Computed values

r2SCAN predicts that RuSiP3 [No. 2] has a formation energy of -0.4 eV per atom.
r2SCAN+rVV10 gives RuO2 [No. 136] a formation energy of -1.2 eV per atom. When RuO2 (P42/mnm) is measured, the formation enthalpy is -305 kJ/mol, or -1.054 eV/atom.